{"formula": "As4Ga3In5P4", "sg": "Cm, monoclinic", "case": "+1% biaxial strain in the (010) plane", "xc": "SevenNet-0 (machine-learned potential)", "mean atomic volume [Å³ per atom]": 25.8}
{"formula": "Mn3RhTi4", "sg": "P4/mmm, tetragonal", "case": "-4.5% uniaxial strain along [110], other dimensions held", "xc": "MACE-MPA-0 (machine-learned potential)", "strain energy per atom [meV per atom]": 24.64, "uniaxial normal stress (compression negative) [GPa]": -13.56}
{"formula": "SrRu2Se6", "sg": "P-31m", "xc": "vdW-DF-cx", "mean atomic volume [Å³ per atom]": 23.3}
{"formula": "Cd2Si", "sg": "Fm-3m", "xc": "PET-OMAD-S (machine-learned potential)", "isotropic shear modulus μ (Hill approximation) [GPa]": 15.06, "isotropic Young's modulus in the Voigt–Reuss–Hill (VRH) scheme [GPa]": 41.91, "second-order elastic constant C11 [GPa]": 83.54, "second-order elastic constant C12 [GPa]": 54.62, "second-order elastic constant C44 [GPa]": 15.47, "νH": 0.391}